First-principles data

Formula & Case & Functional & Remark & log10 of the complex formation constant at 25 °C \\
\hline
complexation equilibrium [Ru(H$_2$O)$_6$]²⁺ + I⁻ ⇌ [RuI(H$_2$O)$_5$]⁺ + H$_2$O in water & - & ωB97M-V/SMD//B3LYP-D4 with 12 explicit outer waters plus a DLPNO-CCSD(T) correction found without them & the same calculation in ωB97M-V/SMD missed its lab check; the method's mean absolute error on like measurements is 2.3 log units; a structure keeps a stray imaginary mode & 2.3 \\
[Fe(H$_3$SiO$_4$)(H$_2$O)$_5$]⁺(aq) + H$_3$SiO$_4$⁻(aq) ⇌ [Fe(H$_3$SiO$_4$)$_2$(H$_2$O)$_4$](aq) + H$_2$O & ligand, in any protonation state: silicate & LC-ωPBE-D3(BJ)/SMD//B3LYP-D4 with no outer waters & the same calculation in ωB97M-V/SMD missed its lab check; the method's mean absolute error on like measurements is 10.4 log units & 7.4 \\
the aqueous equilibrium [Hg(C3H4N2)(H2O)5]²⁺ + C3H4N2 ⇌ [Hg(C3H4N2)2(H2O)2]²⁺ + 3 H2O & ligand, in any protonation state: imidazole & LC-ωPBE-D3(BJ)/SMD//B3LYP-D4 with no outer waters & the same calculation in ωB97M-V/SMD missed its lab check; the method's mean absolute error on like measurements is 10.4 log units & 14.4 \\
ligand substitution [Cr(NO$_3$)(H$_2$O)$_5$]²⁺ + NO$_3$⁻ ⇄ [Cr(NO$_3$)$_2$(H$_2$O)$_4$]⁺ + H$_2$O in aqueous medium & ligand, in any protonation state: nitrate & LC-ωPBE-D3(BJ)/SMD//B3LYP-D4 with no outer waters & the same calculation in ωB97M-V/SMD missed its lab check; the method's mean absolute error on like measurements is 10.4 log units & 2.8 \\